Computed values

formula	space group	theory	real part of the dielectric function at 633 nm	imaginary part of the dielectric function at 633 nm
Al$_6$ScTi	#123	DFT (r2SCAN)	9.7	25
Al$_2$Au$_8$Mg	#12	DFT (r2SCAN)	-16	17
AuIn$_4$Rh$_5$	#123	DFT (r2SCAN)	-0.96	18
IrTaV$_2$	#131	DFT (r2SCAN)	-4.8	41
MoPt2	Cmcm	DFT (r2SCAN)	8.0	34
AuCd$_2$La	#63	DFT (r2SCAN)	-4.0	25
MgPt$_4$Y	#216	DFT (r2SCAN)	0.22	19
ScTe$_8$Y$_6$	#225	r2SCAN+rVV10	2.0	2.5